r²SCAN run on Cr1 O6 Sr1 Te1 [No. 149] finished: mean combined spin moment of each Cr atom and the polarization it induces = 1.98 μB
r²SCAN run on Fe1 Na2 O6 Re1 [No. 148] finished: Curie-Weiss temperature θ_CW = -296 K
r2SCAN+rVV10 run on H1 Li1 O3 P1 Tl1 [No. 5] finished: elastic stiffness constant C44 = 13.3 GPa, elastic stiffness constant C55 = 8.3 GPa, elastic stiffness constant C66 = 10.6 GPa, elastic stiffness constant C15 = -1.9 GPa, elastic stiffness constant C25 = -3.6 GPa, elastic stiffness constant C35 = -6.3 GPa
r²SCAN run on Ca1 Ge6 Ir4 [No. 121] finished: interband imaginary permittivity ε″ at 0.5 eV = 29, interband imaginary permittivity ε″ at 0.75 eV = 9.8, interband imaginary permittivity ε″ at 1 eV = 5.6, interband imaginary permittivity ε″ at 1.25 eV = 8.7, interband imaginary permittivity ε″ at 1.5 eV = 6.8, interband imaginary permittivity ε″ at 2 eV = 9.2
HSE06 run on Cs3 O8 Rb2 [No. 12] finished: maximum absolute site-projected moment within O spheres = 0.32 μB
r2SCAN+rVV10 run on C4H4CoN2O6V2 [No. 15] finished: 2p orbital population per O atom (occupied states) = 4.8, barycentre of the filled part of the O 2p band referenced to the valence band edge E_v = -3.94 eV, 2p orbital population per N atom (occupied states) = 3.2, barycentre of the filled part of the N 2p band referenced to the valence band edge E_v = -5.17 eV, 1s orbital population per H atom (occupied states) = 0.6, barycentre of the filled part of the H 1s band referenced to the valence band edge E_v = -6.90 eV
r²SCAN run on La2 N4 U1 [No. 55] finished: enthalpy of formation = -1.70 eV atom⁻¹
r2SCAN+U run on BaMoO3 [Cm] finished: 5p orbital population per Ba atom (occupied states) = 5.9, barycentre of the filled part of the Ba 5p band referenced to the valence band edge E_v = -12.71 eV, 4d orbital population per Mo atom (occupied states) = 3.8, barycentre of the filled part of the Mo 4d band referenced to the valence band edge E_v = -4.41 eV, 2p orbital population per O atom (occupied states) = 5.0, barycentre of the filled part of the O 2p band referenced to the valence band edge E_v = -4.07 eV
r²SCAN run on Na3LiMo2O8·6H2O [No. 161] finished: conduction-band density-of-states effective mass = 33 m_e, effective density of states for electrons at T = 300 K = 4.7e+21 cm^-3, splitting between the lowest and second-lowest conduction bands = 0.00 eV, hole effective mass = 38 m_e, hole DOS mass m_dh = 29 m_e, effective DOS N_v (T = 300 K) = 3.8e+21 cm^-3
r²SCAN run on Nb2 Ni1 Zn3 [No. 194] finished: reflectance dip wavelength = 400 nm, R at the reflectance dip = 49 %
HSE06 run on Ge1 Se2 Sn1 [No. 31] finished: computed band gap = 0.96 eV
r²SCAN run on CoNiPt [Imm2] finished: worst-axis ρ_0λ = 11.9 ×10⁻¹⁶ Ω m², spin polarization of the current = 47 %
r²SCAN run on aluminium niobate [No. 13] finished: 3p orbital population per Al atom (occupied states) = 0.6, barycentre of the filled part of the Al 3p band referenced to the valence band edge E_v = -4.01 eV, 4d orbital population per Nb atom (occupied states) = 2.5, barycentre of the filled part of the Nb 4d band referenced to the valence band edge E_v = -3.80 eV, 2p orbital population per O atom (occupied states) = 5.0, barycentre of the filled part of the O 2p band referenced to the valence band edge E_v = -2.52 eV
r²SCAN run on MgHf3N [Cmcm] finished: elastic stiffness constant C44 = 85.6 GPa, elastic stiffness constant C55 = 74.9 GPa, elastic stiffness constant C66 = 83.5 GPa
r2SCAN+U run on B3 Ba4 Cu4 La4 O18 [No. 25] finished: 3d orbital population per Cu atom (occupied states) = 9.4, band center ε_3d − E_F of occupied Cu states = -3.95 eV, 2p orbital population per B atom (occupied states) = 1.0, band center ε_2p − E_F of occupied B states = -6.22 eV, 2p orbital population per O atom (occupied states) = 5.0, band center ε_2p − E_F of occupied O states = -4.10 eV
r2SCAN with spin–orbit coupling run on Ca1 Se4 Sr3 [No. 123] finished: hole-band spin splitting = 0.00 meV, linear spin-splitting coefficient for holes = 0.00 eV Å, conduction band spin-splitting energy = 0.00 meV, spin-splitting coefficient α for conduction electrons = 0.00 eV Å
r²SCAN run on Cu1 Mg9 O10 [No. 12] finished: effective mass of holes in the b direction = 2.8 m_e
r2SCAN+rVV10 run on In1 S1 Y2 [No. 166] finished: average net Bader charge per Y atom = 1.60 e, average net Bader charge per In atom = -1.51 e, average net Bader charge per S atom = -1.70 e
HSE06 run on F4 Fr1 Sc1 [No. 63] finished: computed minimum direct energy gap = 8.36 eV, computed band gap including spin-orbit coupling = 7.92 eV, computed E_g^dir (with SOC) = 7.97 eV
r²SCAN run on Al2 Mg15 Sr2 [No. 166] finished: average Bader volume per Sr atom = 23.4 Å^3, average Bader volume per Mg atom = 14.9 Å^3, average Bader volume per Al atom = 39.3 Å^3
r2SCAN+rVV10 run on C12H36GaI3O6S6 [No. 148] finished: energy above hull (E_hull) = 117 meV per atom, cohesion energy = 3.77 eV atom⁻¹, D_calc = 2.08 g/cm³, formation energy with SOC = -0.341 eV atom⁻¹
r²SCAN run on Ag3 Mg1 Y2 [No. 164] finished: nearest-neighbour bond length d(Mg–Ag) = 2.94 Å, nearest-neighbour bond length d(Y–Ag) = 3.01 Å
r2SCAN+rVV10 run on Cs2 Pu1 S4 Th1 [No. 10] finished: total DOS at the Fermi energy calculated with SOC = 0.66 per eV per atom
r2SCAN+rVV10 run on Cl7 Sb3 Se1 [No. 8] finished: computed minimum direct energy gap = 2.71 eV, computed band gap including spin-orbit coupling = 2.41 eV